First-principles data

DFT (r2SCAN) gives the recoil ejection of ZrF from the surface of fluorinated (-111) surface of monoclinic ZrO2 with 18.0 fluorine atoms per square nanometer (ZrF kicked collectively along the outward normal, 3 Zr–O + 4 Zr–F bonds to the surface, Zr depth 1.80 Å below the top atom, cell area 1.33 nm², 0 K) a mean length of its Zr-O bonds to the surface (before the kick) of 2.14 Å, a mean length of its Zr-F bonds to the surface (before the kick) of 2.29 Å, a Zr-F bond length within the group (before the kick) of 1.90 Å, a total Bader charge of the group (before the kick) of 2.13 e, a Bader charge of the kicked Zr (before the kick) of 2.77 e and a mean Bader charge of the F bonded to it (before the kick) of -0.75 e.